Calculated properties

Formula & Symmetry & Method & Remark & Energy of mixing from LiAgAl2Se4 and LiAgAl2Te4 in the I-42m structure [meV/atom] \\
\hline
LiAgAl$_{2}$Te$_{3}$Se & Cm, #8 & LDA & doubtful: it includes the strain energy of another functional's geometry & 6.964 \\